Calculated properties

When PdPt₂Ti₂ (100) (P4/mbm) (thickness t = 10.9 Å) is calculated with DFT-HSE06 (remark: doubtful: it includes the strain energy of another functional's geometry), the E_surf is 2.37 J m-2. We ran DFT-HSE06 on CoPtO₂ delafossite and found that its electronic DOS in a window of about ±0.4 eV centered on the Fermi energy is 0.090 states/eV per atom. We ran DFT-PBEsol on a (100) film of W2Pt4Ni3 (about 8 Å thick (on the ordered crystal's own axes), with Pd for the outermost Ni) and found that its workfunction is 4.42 eV. When FeNaCs₂H₆ (112̄0) (P3̄m1) (thickness t = 12.3 Å) is calculated with DFT-HSE06, the calculated electronic band gap is 2.21 eV. We ran DFT-r2SCAN on Ag₂MgGeTe₄ (100) (I4̄2m) (thickness t = 12.7 Å) and found that its valence band maximum below the vacuum level is 5.67 eV. When the (001) surface of ZrGe3 (Cmcm) (7.6 Å film) is calculated with HLE16, the workfunction is 4.95 eV. When ordered Na₀.₈Li₀.₂I (100) (Immm) (thickness t = 4.4 Å) is calculated with DFT-PBEsol, the E_surf is 0.18 J m-2. We ran DFT-HSE06 on Ni₂RhNb (001) (Pmmn) (thickness t = 9.2 Å) and found that its calculated electronic band gap is 0.00 eV.